Calculated properties

PET-OMAD-S (machine-learned potential) gives Li2Mg (I4/mmm, tetragonal) (remark: doubtful: the cell and its end members may not have kept one structure) an enthalpy of mixing ΔH_mix with respect to pure P63/mmc magnesium and P63/mmc lithium of -35.80 meV atom⁻¹.